First-principles data

Q: What does GGA-PBEsol give for Sr2ZnAl6 [C2/m, No. 12] (on the lattice of Ca2ZnAl6)?
A: The density of states N(E) averaged over approximately EF ± 0.2 eV is 0.361 states/eV per atom.

Q: What does r²SCAN give for W3Rh5 [Amm2, No. 38]?
A: The density of states N(E) averaged over approximately EF ± 0.2 eV is 0.769 states/eV per atom.

Task: estimate the GGA-PBEsol result for Ge2SiC [P3m1].
Answer: density of states N(E) averaged over approximately EF ± 0.2 eV 0.204 states/eV per atom

Q: What does HSE give for Ti3Zn2Ga [P4/mmm, No. 123] (+1.5% biaxial strain in the (001) plane)?
A: The density of states N(E) averaged over approximately EF ± 0.2 eV is 0.688 states/eV per atom, the E(ε) − E(0) is 3.032 meV/atom and the average of the two in-plane principal stresses (tension taken as positive) is 1.822 GPa.

Task: estimate the SCAN result for Co2SnGe2 [P-3m1, No. 164] (on the lattice of Co2GaGe2).
Answer: density of states N(E) averaged over approximately EF ± 0.2 eV 0.390 states/eV per atom

Q: What does HSE give for Zr5Cr [Cmmm, No. 65]?
A: The density of states N(E) averaged over approximately EF ± 0.2 eV is 0.753 states/eV per atom, the degree of spin polarisation around EF is -11.13 % and the highest spin moment of any atom is 3.842 Bohr magnetons.

Q: What does HSEsol give for Si4C3Ge [P-43m, No. 215] (at 3 GPa)?
A: The density of states N(E) averaged over approximately EF ± 0.2 eV is 0.067 states/eV per atom.

Task: estimate the r²SCAN result for Zn2Cu3Ge [R-3m, No. 166].
Answer: density of states N(E) averaged over approximately EF ± 0.2 eV 0.261 states/eV per atom, Drude plasma energy ħω_p averaged over directions 6.416 eV, in-plane Drude plasma frequency 6.418 eV, intraband plasma frequency ωp (E ∥ c) 6.412 eV, direction-averaged ρλ 11.69 10⁻¹⁶ Ω m² and ab-plane ρ × λ 11.84 10⁻¹⁶ Ω m²

Q: What does HSE give for W2PtPd3 [Pmm2] (on the lattice of Nb2PtPd3)?
A: The density of states N(E) averaged over approximately EF ± 0.2 eV is 0.422 states/eV per atom.

Q: What does HSE give for BaCu2Al [R-3m] (+0.75% uniaxial strain along [0001])?
A: The density of states N(E) averaged over approximately EF ± 0.2 eV is 0.446 states/eV per atom, the mean Fermi velocity ⟨vF⟩ is 6.620 10⁵ m/s, the E(ε) − E(0) is 0.290 meV/atom and the axial stress under uniaxial loading (tensile positive) is 0.629 GPa.

Q: What does SCAN+rVV10 give for A15 Ta3Au?
A: The density of states N(E) averaged over approximately EF ± 0.2 eV is 1.363 states/eV per atom.

Task: estimate the rev-vdW-DF2 result for TiNb2WN4 [P3m1].
Answer: density of states N(E) averaged over approximately EF ± 0.2 eV 0.289 states/eV per atom

Q: What does HSE give for Pt3CuAl2 [P3m1, No. 156]?
A: The density of states N(E) averaged over approximately EF ± 0.2 eV is 0.346 states/eV per atom, the Voigt–Reuss–Hill shear modulus is 48.28 GPa, the VRH Young's modulus is 132.2 GPa, the elastic modulus C11 is 236.2 GPa, the elastic modulus C12 is 131.0 GPa and the elastic modulus C13 is 122.1 GPa.

Q: What does HSE give for TaNi2Al3 [P4/mmm, No. 123]?
A: The density of states N(E) averaged over approximately EF ± 0.2 eV is 0.273 states/eV per atom.

Q: What does TM give for Al2MoVN4 [P3m1, No. 156]?
A: The density of states N(E) averaged over approximately EF ± 0.2 eV is 0.290 states/eV per atom.

Task: estimate the GW (G0W0@PBEsol) result for B2 FeSi (at 6 GPa).
Answer: density of states N(E) averaged over approximately EF ± 0.2 eV 0.074 states/eV per atom

Task: estimate the BLYP result for ZrTiZn2Si4 [P4mm, No. 99] (on the lattice of ZrTiCu2Si4).
Answer: density of states N(E) averaged over approximately EF ± 0.2 eV 0.367 states/eV per atom

Task: estimate the AM05 result for WMo3C4 [Pmm2, No. 25].
Answer: density of states N(E) averaged over approximately EF ± 0.2 eV 0.201 states/eV per atom

Task: estimate the r²SCAN+D3(BJ)-ATM result for VNb [Cmmm, No. 65].
Answer: density of states N(E) averaged over approximately EF ± 0.2 eV 1.458 states/eV per atom, mean Fermi velocity ⟨vF⟩ 4.273 10⁵ m/s, Drude plasma energy ħω_p averaged over directions 7.569 eV and direction-averaged ρλ 4.421 10⁻¹⁶ Ω m²

Q: What does r²SCAN give for NaBi2 [Fd-3m] (remark: doubtful)?
A: The density of states N(E) averaged over approximately EF ± 0.2 eV is 0.580 states/eV per atom.

Task: estimate the PBEsol+SOC result for Co4Si [I4/m] (-1.5% uniaxial strain along [001]).
Answer: density of states N(E) averaged over approximately EF ± 0.2 eV 1.325 states/eV per atom, highest spin moment of any atom 1.167 Bohr magnetons and largest orbital moment magnitude on any atom 0.056 Bohr magnetons

Task: estimate the LDA result for Hf2WSe2Te4 [P3m1, No. 156].
Answer: density of states N(E) averaged over approximately EF ± 0.2 eV 0.278 states/eV per atom

Q: What does rSCAN give for Ge5Sn3 [P-4m2, No. 115]?
A: The density of states N(E) averaged over approximately EF ± 0.2 eV is 0.054 states/eV per atom.

Task: estimate the AM05 result for Ta2WIr [Fm-3m].
Answer: density of states N(E) averaged over approximately EF ± 0.2 eV 0.688 states/eV per atom and mean Fermi velocity ⟨vF⟩ 4.619 10⁵ m/s

Task: estimate the N12 result for Ni3SbSn2 [P6/mmm].
Answer: density of states N(E) averaged over approximately EF ± 0.2 eV 0.620 states/eV per atom

Task: estimate the r²SCAN+D3(BJ) result for Ti2In [P6_3/mmc, No. 194].
Answer: density of states N(E) averaged over approximately EF ± 0.2 eV 1.165 states/eV per atom

Q: What does LDA (VWN) give for B19 MoPt (+1% uniaxial strain along [001])?
A: The density of states N(E) averaged over approximately EF ± 0.2 eV is 0.739 states/eV per atom and the mean Fermi velocity ⟨vF⟩ is 3.709 10⁵ m/s.

Q: What does HSE give for KPd2P2 [I4/mmm]?
A: The density of states N(E) averaged over approximately EF ± 0.2 eV is 0.324 states/eV per atom.

Q: What does GGA-PBEsol give for LiYTe2 [P4/mmm, No. 123]?
A: The density of states N(E) averaged over approximately EF ± 0.2 eV is 0.216 states/eV per atom, the mean Fermi velocity ⟨vF⟩ is 2.971 10⁵ m/s, the Voigt–Reuss–Hill shear modulus is 25.58 GPa, the VRH Young's modulus is 65.30 GPa, the elastic modulus C11 is 73.29 GPa and the elastic modulus C12 is 40.65 GPa.

Q: What does mBEEF give for Ca2Pt3Ag [R-3m]?
A: The density of states N(E) averaged over approximately EF ± 0.2 eV is 0.521 states/eV per atom.

Task: estimate the mBEEF result for La2PtCu [Amm2, No. 38] (-3.6% biaxial strain in the (100) plane).
Answer: density of states N(E) averaged over approximately EF ± 0.2 eV 0.825 states/eV per atom and mean Fermi velocity ⟨vF⟩ 4.265 10⁵ m/s

Q: What does AM05 give for In2BNP2 [Cm, No. 8] (-2.25% uniaxial strain along [001])?
A: The density of states N(E) averaged over approximately EF ± 0.2 eV is 0.037 states/eV per atom.